According to PBE0-D3(BJ)/SMD//B3LYP-D4, the aqueous cleavage of the Hf-O bond of Hf(OH)F2-OHf(OH)3 (a cluster model of HfO2) by H3PO4 (3 further explicit waters, etchant at 1 mol/L, a path on which the metal first binds the new group) (remark: this method missed its lab check; the metal has fewer neighbors than in many solids, so may react far more easily than its film; the metal may hold too few waters; ωB97M-V's barriers on metals are below measured ones; forms with a further bridge, which can be much lower, were left out) has a Gibbs energy of activation at 25 °C taken as the largest increase from the reactants or any preceding minimum on or off the reaction path of 48.5 kJ mol⁻¹ and a log10 of the per-bond transition state theory rate in s⁻¹ at 25 °C in 1 M etchant of 4.3.

At the hybrid DFT (HSE06) level, an Al_B-B_N pair in hexagonal boron nitride (at the measured lattice, charge -1, spin 1/2, about Cs symmetry, nucleus: N with 3 B at 1.46 to 1.59 Å and 1 Al at 2.05 Å, 2.86 Å from the atom with the most spin) shows a smallest-magnitude principal value of the ¹⁴N hyperfine tensor of 1.71 MHz, a ¹⁴N HFC principal value A_ii (second largest in magnitude) of 1.80 MHz, a ¹⁴N hyperfine A-tensor eigenvalue with the largest absolute value of 2.83 MHz and a core spin-polarisation contribution to the ¹⁴N Fermi contact term of -0.20 MHz.

According to DD-r2SCAN + one-dimensional multiphonon theory with HSE06 coupling, a H_i-O_i pair in monoclinic gallia (total magnetic moment 1 μB for q = 0 and 0 μB for q = -1, metastable configuration at q = 0) (remark: one charge is never the lowest (negative U); the carrier changes its orbital on the way; such values missed their lab check badly, and real capture can be far faster) has a σ_n (direct multiphonon, 300 K, q = 0) of 1.5e-15 cm².

At the rev-vdW-DF2 level, an ordered monolayer of the carboxylic acid C7H5F9O2 (R-COOH → RCOO* + H*, R = 1H,1H,2H,2H-perfluorohexyl, H* on a surface anion) on bare anatase TiO2(101) slab (Γ = 3.45 molecules nm⁻², 2/cell) (remark: this kind of calculation missed its lab check; such changes were mostly too negative) shows a change in work function after coating, taken as the vacuum-level step with band bending neglected of 0.60 eV.

According to ωB97M-V//ωB97X-D3(BJ), the product complex of the gas-phase ligand exchange Cu(iPr-amd) + SiH(CH3)3 → CuH + Si(CH3)3(N(C(CH3)(NCH(CH3)2))(CH(CH3)2)) (singlet; iPr-amd: N,N'-diisopropylacetamidinate) (remark: not checked against measurements) has an enthalpy relative to the separated reactants at 298 K of -129.3 kJ mol⁻¹.

According to r2SCAN ΔSCF on HSE06 geometries, a Si atom (bonded to 3 C at 1.84 to 1.85 Å and 1 F at 1.84 Å; bonded to the added F; 0.9 Å into the 4H-SiC from the interface at the Si face (0001) of 4H-SiC) at an O vacancy with added F (charge +1; 0.9 Å into the amorphous SiO2 from the interface at the Si face (0001) of 4H-SiC) in a stack of SiO2 on the {0001} faces of 4H-SiC (remark: atoms' shifts narrowly missed their lab check; one small model of the interface; the frozen core made Si's shifts 12% too large in test molecules) has a defect-induced shift in the Si 2p binding energy of the same atom of 1.26 eV.

At the HSE06 ΔSCF on r2SCAN+rVV10 geometries level, an Al atom (bonded to 3 Cl, and to 2 O of the surface) of intact adsorbed AlCl3 on pristine surface of amorphous Al2O3 (coverage = 0.90/nm2) (remark: its lab check passed, but had no case like this; one small patch, and a learned potential made the glass; partly dissociated, with a bond stretched by over 18%; a bond of the surface opens) shows an aluminum 2p3/2 core-electron binding energy shift (ΔCEBE) from the same level in the substrate of 1.18 eV.

At the HSE06 ΔSCF on r2SCAN+rVV10 geometries level, an F atom (bonded to Zn of the surface) of reacted ClF3 (split into ClF2 (on O and Zn) and F (on Zn)) on ZnO(0001) (wurtzite, hydroxylated, 5.6 bridging OH/nm²) (coverage = 0.92/nm2) (remark: not checked against measurements; the slab has an unscreened polarization field; other products may be lower) shows a F 1s chemical shift referenced to gas-phase ClF3, mean of 3 F bonded to Cl of -6.52 eV.

At the harmonic transition-state theory on r2SCAN+rVV10//rev-vdW-DF2 level, the reaction SiH3N(C(CH3)(NCH(CH3)2))(CH(CH3)2)* → SiH2N(C(CH3)(NCH(CH3)2))(CH(CH3)2)* + H* on Ni/Si-terminated NiSi(010) (axes b < a < c) (remark: the same calculation in rev-vdW-DF2 missed its lab check on barriers) shows a log10 of the reverse rate constant in s⁻¹ at 300 °C, per site at unit coverages of 4.9 and a log10 of the reactive sticking coefficient at 300 °C of 0.0.

According to r2SCAN-D4//ωB97X-D3(BJ), the gas-phase formation of BBr2Cl and Al(CH3)2Br from BBr3 and Al(CH3)2Cl via ligand exchange (remark: not checked against measurements) has a ΔH_rxn at 298 K of -9.8 kJ mol⁻¹.

According to r2SCAN+rVV10 with HSE06 band edges, a B_Cd center in zinc-blende cadmium telluride (F-43m) (remark: this method missed its lab check) has a highest stable defect charge state of 1 e and a lowest value of q among the stable charge states of 0.00 e.

At the PBEsol ΔSCF on HSE06 geometries level, a Ga atom (bonded to 3 N at 1.97 to 2.08 Å and 1 Ga at 2.67 Å; 1.8 Å from the defect's centre; 0.9 Å into the GaN from the interface at the Ga face (0001) of GaN) at an N vacancy (charge -1; 1.6 Å into the GaN from the interface at the Ga face (0001) of GaN) in a stack of fully strained Al0.25Ga0.75N on (0001) GaN (remark: atoms' shifts narrowly missed their lab check; one small model of the interface; the alloy is an ordered stand-in) shows a ΔE_B(Ga 2p) with respect to the mean E_B inside the GaN without the defect of -0.73 eV, an initial-state (IS) core-level shift ΔE_IS of Ga 2p, with the mean binding energy inside the defect-free GaN taken as zero of -0.24 eV and a core-hole screening term in the gallium 2p photoemission shift from the mean line inside the GaN before the defect is introduced of -0.49 eV.